Crystal & Space group & Case & Theory & Mean atomic volume [A^3/atom] \\
\hline
tetragonal LaSc & P4/mmm & (001) biaxial strain, ε = +2% & DFT-PBEsol & 28.9 \\